Simulation summary

According to DFT-LDA, bilayer MgBr2 at 0° twist with the stacking sequence AbC AbC (stacking written from the bottom layer up, anion sites capitalized) (remark: not checked against measurements) has a distance from the top atomic plane of the lower layer to the bottom atomic plane of the upper layer of 3.130 angstrom, a rigid-layer shear mode frequency of 15.2 1/cm and an interlayer breathing frequency ω_LB in the rigid-layer model of 31.5 1/cm.
According to DFT-LDA, an antiparallel bilayer of H-WTe2 in AbA BaB stacking (stacking written from the bottom layer up, anion sites capitalized) (remark: not checked against measurements) has a distance from the top atomic plane of the lower layer to the bottom atomic plane of the upper layer of 3.287 angstrom, a rigid-layer shear mode frequency of 18.7 1/cm and an interlayer breathing frequency ω_LB in the rigid-layer model of 25.4 1/cm.
According to DFT-LDA, an AbC–AbbA-stacked parallel van der Waals heterobilayer of GaSe-type InS on ZrSe2 (stacking order: bottom → top, anions: uppercase, in-plane lattices: strained to match) (remark: not checked against measurements) has a distance from the top atomic plane of the lower layer to the bottom atomic plane of the upper layer of 2.777 angstrom, an electrostatic potential jump from the vacuum below to the vacuum above of -11.1 mV, a rigid-layer shear mode frequency of 18.7 1/cm and an interlayer breathing frequency ω_LB in the rigid-layer model of 32.2 1/cm.
According to DFT-LDA, a parallel bilayer of CdI2-type ZnCl2 on GaS in AbbA BcA stacking (stacking order: bottom → top, anions: uppercase, in-plane lattices: strained to match) (remark: not checked against measurements) has a distance from the top atomic plane of the lower layer to the bottom atomic plane of the upper layer of 3.025 angstrom, an electrostatic potential jump from the vacuum below to the vacuum above of 90.2 mV, a rigid-layer shear mode frequency of 16.5 1/cm and an interlayer breathing frequency ω_LB in the rigid-layer model of 33.0 1/cm.
At the DFT-LDA level, bilayer ZnI2 of CdI2 type with parallel layers in AbC/AbC stacking (stacking written from the bottom layer up, anion sites capitalized) (remark: not checked against measurements) shows a distance from the top atomic plane of the lower layer to the bottom atomic plane of the upper layer of 3.372 angstrom, a rigid-layer shear mode frequency of 13.4 1/cm and an interlayer breathing frequency ω_LB in the rigid-layer model of 25.1 1/cm.
At the DFT-LDA level, a van der Waals bilayer of WSSe in AbA BcB registry with the S sides of its two S-W-Se layers facing each other (in-plane lattice strained +4% along both axes, site letters run upward, cations lowercase and anions uppercase) (remark: not checked against measurements) shows a distance from the top atomic plane of the lower layer to the bottom atomic plane of the upper layer of 2.836 angstrom, an electrostatic potential jump from the vacuum below to the vacuum above of -109.0 mV, a rigid-layer shear mode frequency of 18.8 1/cm, an interlayer breathing frequency ω_LB in the rigid-layer model of 30.0 1/cm, an energy splitting of the two highest occupied bands at K of 119 meV and a difference in mean electrostatic potential at the atomic sites (upper layer minus lower) of -109.4 mV.
At the r2SCAN+rVV10 level, a bilayer of HfSSe (S-Hf-Se from the bottom) on HfSSe (Se-Hf-S from the bottom) in AcB CaB stacking (sites lettered from the bottom, anions in capitals) (remark: not checked against measurements) shows a distance from the top atomic plane of the lower layer to the bottom atomic plane of the upper layer of 3.099 angstrom, an electrostatic potential jump from the vacuum below to the vacuum above of -13.7 mV, a rigid-layer shear mode frequency of 12.1 1/cm, an interlayer breathing frequency ω_LB in the rigid-layer model of 27.8 1/cm, a difference in mean electrostatic potential at the atomic sites (upper layer minus lower) of -8.3 mV and a Δn_e transferred from the lower to the upper layer of 0.35 ×10¹² cm⁻².
At the r2SCAN+rVV10 level, a bilayer of GaSe-type Ga2SeTe (Se-Ga-Ga-Te from the bottom) in AbbA BaaB stacking (stacking written from the bottom layer up, anion sites capitalized) shows a distance from the top atomic plane of the lower layer to the bottom atomic plane of the upper layer of 3.451 angstrom, a rigid-layer shear mode frequency of 11.9 1/cm and an interlayer breathing frequency ω_LB in the rigid-layer model of 23.1 1/cm.
At the r2SCAN+rVV10 level, the MgCl2 (top)/SnS2 (bottom) bilayer with antiparallel alignment and AbC AcB stacking (stacking order: bottom → top, anions: uppercase, in-plane lattices: strained to match) (remark: not checked against measurements) shows a distance from the top atomic plane of the lower layer to the bottom atomic plane of the upper layer of 3.149 angstrom, an electrostatic potential jump from the vacuum below to the vacuum above of 81.3 mV, a rigid-layer shear mode frequency of 18.5 1/cm, an interlayer breathing frequency ω_LB in the rigid-layer model of 37.2 1/cm and a Δn_e transferred from the lower to the upper layer of -2.31 ×10¹² cm⁻².
According to rev-vdW-DF2, an antiparallel bilayer of CdCl2 on ZrSe2 in AbC AcB stacking (sites lettered from the bottom, anions in capitals, strained to a common lattice) (remark: not checked against measurements; sensitive to the choice of valence shells) has a distance from the top atomic plane of the lower layer to the bottom atomic plane of the upper layer of 3.038 angstrom.
According to DFT-LDA, a bilayer of GaSe-type In2SSe (S-In-In-Se from the bottom) in AbbA BccB stacking (stacking written from the bottom layer up, anion sites capitalized) (remark: not checked against measurements) has a distance from the top atomic plane of the lower layer to the bottom atomic plane of the upper layer of 2.831 angstrom, an electrostatic potential jump from the vacuum below to the vacuum above of 332.4 mV, a rigid-layer shear mode frequency of 15.4 1/cm and an interlayer breathing frequency ω_LB in the rigid-layer model of 25.9 1/cm.
According to r2SCAN+rVV10, bilayer GeI2 (antiparallel, AbC AcB stacking) (stacking written from the bottom layer up, anion sites capitalized) has a distance from the top atomic plane of the lower layer to the bottom atomic plane of the upper layer of 3.468 angstrom, a rigid-layer shear mode frequency of 11.6 1/cm and an interlayer breathing frequency ω_LB in the rigid-layer model of 23.6 1/cm.
At the optB86b-vdW level, a bilayer of GaSe-type GaInTe2 (Te-In-Ga-Te from the bottom) on GaSe-type GaInTe2 (Te-Ga-In-Te from the bottom) in AbbA BccB stacking (stacking written from the bottom layer up, anion sites capitalized) (remark: not checked against measurements; sensitive to the choice of valence shells) shows a distance from the top atomic plane of the lower layer to the bottom atomic plane of the upper layer of 3.293 angstrom.
At the rev-vdW-DF2 level, a stack of two α-In2Se3-type In2S3 quintuple layers in the AbBcA BaCcB configuration with their tetrahedrally coordinated sides at the outer surfaces (at 1 GPa vertical pressure, sites listed from the bottom up, capitals for anions) (remark: not checked against measurements; a layer's own planes slip at some shifts, so it may keep its form only by symmetry) shows a distance from the top atomic plane of the lower layer to the bottom atomic plane of the upper layer of 2.741 angstrom, an electrostatic potential jump from the vacuum below to the vacuum above of 15.6 mV, a rigid-layer shear mode frequency of 18.8 1/cm, an interlayer breathing frequency ω_LB in the rigid-layer model of 31.8 1/cm and a difference in mean electrostatic potential at the atomic sites (upper layer minus lower) of 15.3 mV.
At the DFT-LDA level, the AbC AbC-stacked SnSSe/ZrS2 heterobilayer with SnSSe on top, ordered Se-Sn-S from the bottom (stacking order: bottom → top, anions: uppercase, in-plane lattices: strained to match) (remark: not checked against measurements) shows a distance from the top atomic plane of the lower layer to the bottom atomic plane of the upper layer of 2.844 angstrom, an electrostatic potential jump from the vacuum below to the vacuum above of -255.0 mV, a rigid-layer shear mode frequency of 18.1 1/cm and an interlayer breathing frequency ω_LB in the rigid-layer model of 38.7 1/cm.
At the optB86b-vdW level, a bilayer of WSiGeN4 (N-Ge-N-W-N-Si-N from the bottom) on WSi2N4 in AbBcBbA BaAcAaB stacking (stacking order: bottom → top, anions: uppercase, in-plane lattices: strained to match) (remark: not checked against measurements) shows a distance from the top atomic plane of the lower layer to the bottom atomic plane of the upper layer of 2.845 angstrom, an electrostatic potential jump from the vacuum below to the vacuum above of 608.7 mV, a rigid-layer shear mode frequency of 19.4 1/cm and an interlayer breathing frequency ω_LB in the rigid-layer model of 28.1 1/cm.
According to r2SCAN+rVV10, a bilayer of GaSe-type Ga2SeTe (Te-Ga-Ga-Se from the bottom) on ZrSe2 in AbC AccA stacking (sites lettered from the bottom, anions in capitals, strained to a common lattice) (remark: not checked against measurements; rough, as the gap is nearly or fully closed) has a distance from the top atomic plane of the lower layer to the bottom atomic plane of the upper layer of 3.309 angstrom, an electrostatic potential jump from the vacuum below to the vacuum above of -212.1 mV, a rigid-layer shear mode frequency of 14.5 1/cm, an interlayer breathing frequency ω_LB in the rigid-layer model of 27.6 1/cm and a Δn_e transferred from the lower to the upper layer of -3.44 ×10¹² cm⁻².
At the r2SCAN+rVV10 level, a parallel bilayer of CdI2-type ZnBr2 in AbC AbC stacking (sites lettered from the bottom, anions in capitals) shows a distance from the top atomic plane of the lower layer to the bottom atomic plane of the upper layer of 3.293 angstrom and an interlayer breathing frequency ω_LB in the rigid-layer model of 27.9 1/cm.
According to r2SCAN+rVV10, a bilayer of MoSSe (S-Mo-Se from the bottom) on MoSSe (Se-Mo-S from the bottom) in AbA BcB stacking (at -4% biaxial strain, sites lettered from the bottom, anions in capitals) (remark: not checked against measurements) has a distance from the top atomic plane of the lower layer to the bottom atomic plane of the upper layer of 3.128 angstrom, an electrostatic potential jump from the vacuum below to the vacuum above of -54.5 mV, a rigid-layer shear mode frequency of 18.2 1/cm, an interlayer breathing frequency ω_LB in the rigid-layer model of 31.6 1/cm, an energy splitting of the two highest occupied bands at K of 56 meV and a difference in mean electrostatic potential at the atomic sites (upper layer minus lower) of -52.8 mV.
At the r2SCAN+rVV10 level, a bilayer of α-In2Se3-type In2Te3 (fourfold side down) in AbBcA BaAcB stacking (sites lettered from the bottom, anions in capitals) (remark: rough, as the gap is nearly or fully closed; a layer's own planes slip at some shifts, so it may keep its form only by symmetry) shows a distance from the top atomic plane of the lower layer to the bottom atomic plane of the upper layer of 3.331 angstrom, a rigid-layer shear mode frequency of 10.5 1/cm and an interlayer breathing frequency ω_LB in the rigid-layer model of 17.8 1/cm.